Simulation summary

DFT-r2SCAN predicts that Sr<sub>2</sub>Pd<sub>3</sub>ZnGe<sub>4</sub> in P-4m2 (+0.5% uniaxial strain along [001]) has a computed VBM–CBM gap of 0.00 eV.
DFT-HSE06 gives alpha-quartz GeO<sub>2</sub> in P3<sub>1</sub>21 (-1% uniaxial strain along [0001]) a computed VBM–CBM gap of 5.54 eV. As measured, unstrained GeO2 (hexagonal, quartz type, P3121) has a band gap of 6.6 eV.
HSE12 predicts that Li2CdSiS2Se2 in Cc has a computed VBM–CBM gap of 3.40 eV.
HSEsol predicts that Ir<sub>5</sub>Ni in Cmmm has a computed VBM–CBM gap of 0.00 eV.
r2SCAN+rVV10 gives MgTaCoAu in P4mm (on the lattice of MgTaPtAu) a computed VBM–CBM gap of 0.00 eV.
DFT-r2SCAN gives HfGeO<sub>4</sub> in C2/m (remark: doubtful: two programs disagree under PBEsol) a computed VBM–CBM gap of 4.17 eV.
DFT-r2SCAN predicts that Sn<sub>5</sub>Ge<sub>2</sub>C<sub>3</sub> in R3m has a computed VBM–CBM gap of 0.00 eV.
DFT-HSE06 gives CoFe<sub>5</sub> in Amm2 (+1.6% uniaxial strain along [100]) a computed VBM–CBM gap of 0.00 eV.
GW (G₀W₀@HSE06) predicts that MgCd2O3 in P3m1 has a computed VBM–CBM gap of 1.36 eV.
DFT-r2SCAN gives Ni10HgAu in C2/m a computed VBM–CBM gap of 0.00 eV.
DFT-r2SCAN predicts that Ca7In3O2 in Cmmm (at 1.5 GPa) has a computed VBM–CBM gap of 0.00 eV.
DFT (LDA) predicts that Ta<sub>4</sub>Nb<sub>5</sub> in I4/mmm has a computed VBM–CBM gap of 0.00 eV.
DSH gives P2O3 in R3m a computed VBM–CBM gap of 7.40 eV.
DFT-r2SCAN predicts that FeAu<sub>12</sub>In<sub>3</sub> in P4/mmm has a computed VBM–CBM gap of 0.00 eV.
OFR2 predicts that CaAg2Si2 in I4/mmm (+2.4% biaxial strain in the (100) plane, other dimensions held) has a computed VBM–CBM gap of 0.00 eV.
DFT-HSE06 predicts that AuAg<sub>2</sub>Sn<sub>4</sub> in C2/m (+3% biaxial strain in the (001) plane) has a computed VBM–CBM gap of 0.00 eV.
DFT-r2SCAN predicts that Ba<sub>3</sub>SrNi<sub>4</sub>O<sub>8</sub> in Imm2 (-0.5% uniaxial strain along [001]) has a computed VBM–CBM gap of 0.81 eV.
HSEsol+SOC gives MoCoSi in Pnma a computed VBM–CBM gap of 0.00 eV.
DFT-HSE06 gives LaZnSi in P-6m2 a computed VBM–CBM gap of 0.00 eV.
PBEsol+SOC gives UPdSb<sub>2</sub> in P4/nmm (+1% biaxial strain in the (001) plane) a computed VBM–CBM gap of 0.00 eV.
DFT-r2SCAN gives Ge<sub>3</sub>ZrO<sub>8</sub> in P-42m a computed VBM–CBM gap of 2.47 eV.
PBEsol+SOC predicts that quaternary Heusler CrFeCoGe in F-43m (-1.6% biaxial strain in the (001) plane) has a computed VBM–CBM gap of 0.00 eV.
DFT-r2SCAN predicts that Mg2CdZnTe4 in I-42m has a computed VBM–CBM gap of 2.13 eV.
GW (G₀W₀@r2SCAN) gives HMnOI in Cmc21 a computed VBM–CBM gap of 2.87 eV.
DFT-r2SCAN gives CdZnS<sub>2</sub> in P-4m2 (+1.6% biaxial strain in the (110) plane, other dimensions held) a computed VBM–CBM gap of 1.85 eV.
DFT-PBEsol predicts that Ta<sub>2</sub>WCo<sub>5</sub>Ni<sub>4</sub> in Pmm2 has a computed VBM–CBM gap of 0.00 eV.
DFT-HSE06 gives La<sub>2</sub>Pt<sub>3</sub>Pd<sub>4</sub> in Fmmm a computed VBM–CBM gap of 0.00 eV.
r2SCAN+D3(BJ) gives CuGaTe2 in Pm a computed VBM–CBM gap of 0.00 eV. In the lab, CuGaTe2 (chalcopyrite, I-42d) shows a band gap of 1.2 eV (300 K).
r2SCAN0 gives C<sub>8</sub>H<sub>6</sub>O<sub>4</sub>S<sub>2</sub>W in P-1 (at 3 GPa) a computed VBM–CBM gap of 3.12 eV.
GW (G₀W₀@r2SCAN) predicts that MgMnSe<sub>2</sub> in P-4m2 (+2% biaxial strain in the (001) plane) has a computed VBM–CBM gap of 2.73 eV.
DFT (LDA) predicts that Na<sub>4</sub>Cd<sub>4</sub>P<sub>2</sub>BiSb in Pm (+1.12% shear strain between [100] and [010]) has a computed VBM–CBM gap of 0.00 eV.
v2-sregTM predicts that Cd2Ge2PBi2As in P1 (P1 order with 50% unlike pairs) has a computed VBM–CBM gap of 0.00 eV.